Simulation summary

When the etch step (*O)3ZrF + HCl(g) → (*O)2ZrClF···*OH (HCl adding across the Zr-O back bond; Zr in place of the reacting Si atom) on α-cristobalite SiO$_{2}$(101) at a single-silanol coverage of 4.9 groups/nm² (in-plane cell area of 1.63 nm²) is calculated with rev-vdW-DF2//r2SCAN+rVV10 (remark: r2SCAN+rVV10 missed its lab check on barriers; a lower adsorbed state, with the proton already passed, may exist), the reaction barrier measured from the adsorbed initial state is 0.23 eV. We ran ωB97M-V//r2SCAN+rVV10 on the etch step (*Ge)2(*SiH)SiF + HF(g) → (*Ge)(*SiH)SiF2 + *GeH (HF breaking the Si-Ge back bond; Ge in place of two of the site's Si neighbours) on Si(100)-(2×1), with one H on each dimer atom (1.18 nm² cell) (remark: r2SCAN+rVV10 missed its lab check on barriers) and found that its reaction barrier with respect to the adsorbed reactant is 1.67 eV, its saddle-point energy relative to the separated reactants is 1.30 eV and its reverse barrier is 2.03 eV.